Computed values

hexagonal PdPt (P-6m2) was studied in DFT (r2SCAN), where its mean atomic volume equals 15.2 Å3/atom.